DFT results

Li₂ZnGeS₄ (Pc)
functional: DFT (r2SCAN)
electronic part of the relative permittivity (εel): 4.58
ionic part of the relative permittivity: 2.64
optical index n: 2.14
Δn: 0.049
sub-gap reflectivity R: 0.132
electronic part of the polarisability (αel): 20.8 Å³ per formula unit

Co3Fe(PO4)4 (Pm)
functional: hybrid DFT (HSE06)
electronic part of the relative permittivity (εel): 4.03
optical index n: 2.01
Δn: 0.287
sub-gap reflectivity R: 0.112
electronic part of the polarisability (αel): 32.4 Å³ per formula unit

Y2(SO4)3 (R-3c)
functional: DFT (r2SCAN)
electronic part of the relative permittivity (εel): 2.32
ionic part of the relative permittivity: 3.51
optical index n: 1.52
Δn: 0.017
sub-gap reflectivity R: 0.043
electronic part of the polarisability (αel): 21.2 Å³ per formula unit

Ba3ZnPtO6 (R-3c)
functional: DFT (r2SCAN)
electronic part of the relative permittivity (εel): 4.69
ionic part of the relative permittivity: 10.5
optical index n: 2.16
Δn: 0.122
sub-gap reflectivity R: 0.135
electronic part of the polarisability (αel): 22.3 Å³ per formula unit

Ga₂V₂O₇ (C2/c)
functional: hybrid DFT (HSE06)
electronic part of the relative permittivity (εel): 4.48
optical index n: 2.12
Δn: 0.261
sub-gap reflectivity R: 0.128
electronic part of the polarisability (αel): 16.8 Å³ per formula unit

orthorhombic Cr₂Mo₃O₁₂
functional: hybrid DFT (HSE06)
electronic part of the relative permittivity (εel): 3.59
optical index n: 1.89
Δn: 0.042
sub-gap reflectivity R: 0.095
electronic part of the polarisability (αel): 30.2 Å³ per formula unit

CuCrF₆ (R3̄)
functional: r2SCAN+U and HSE06
electronic part of the relative permittivity (εel): 4.88
ionic part of the relative permittivity: 3.22
optical index n: 2.21
Δn: 0.140
sub-gap reflectivity R: 0.142
electronic part of the polarisability (αel): 11.9 Å³ per formula unit

SrCaMgSi₂O₇ (P2₁)
functional: DFT (r2SCAN)
electronic part of the relative permittivity (εel): 2.73
ionic part of the relative permittivity: 6.26
optical index n: 1.65
Δn: 0.013
sub-gap reflectivity R: 0.060
electronic part of the polarisability (αel): 13.9 Å³ per formula unit

PbTi₂O₅ (Pmmn)
functional: hybrid DFT (HSE06)
electronic part of the relative permittivity (εel): 4.50
optical index n: 2.12
Δn: 0.054
sub-gap reflectivity R: 0.129
electronic part of the polarisability (αel): 14.1 Å³ per formula unit

hexagonal PuH₃ (P6₃/mmc)
functional: hybrid DFT (HSE06)
electronic part of the relative permittivity (εel): 7.37
optical index n: 2.71
Δn: 0.139
sub-gap reflectivity R: 0.213
electronic part of the polarisability (αel): 6.64 Å³ per formula unit

HgBeO₂ (I4̄2d)
functional: DFT (r2SCAN)
remark: has imaginary modes
electronic part of the relative permittivity (εel): 6.16
optical index n: 2.48
Δn: 0.100
sub-gap reflectivity R: 0.181
electronic part of the polarisability (αel): 6.53 Å³ per formula unit
highest infrared-active longitudinal optical mode frequency: 809 cm⁻¹

CuAuS (Cmcm)
functional: hybrid DFT (HSE06)
electronic part of the relative permittivity (εel): 7.93
optical index n: 2.82
Δn: 0.702
sub-gap reflectivity R: 0.226
electronic part of the polarisability (αel): 10.3 Å³ per formula unit